ScSeCl in Pmmn, #59 / HSE06+D3 / calculated minimum vertical band gap: 2.436 eV / median ħω of optical transitions: 6.499 eV
C14H12N2O4 in P-1, #2, pressure: 3 GPa / HSE06+D3(BJ) / calculated minimum vertical band gap: 3.386 eV
Ca3N2 in C2/m / hybrid DFT (HSE06) / calculated minimum vertical band gap: 2.454 eV; vs lab value: Ca3N2 (α, anti-bixbyite, Ia-3): band gap 1.55 eV
C2N4O4Te3 in C2/c, #15, pressure: 3 GPa / MN12-SX / calculated minimum vertical band gap: 1.056 eV